Simulation summary

Si at the Σ5 (310)[001] symmetric tilt grain boundary in fcc Rh, most stable site, one solute atom per 0.91 nm² by r²SCAN -> shortest Si-Rh distance from the solute 2.37 Å, Bader charge of the Si solute 0.88 e, Voronoi volume of the Si solute 13.3 Å³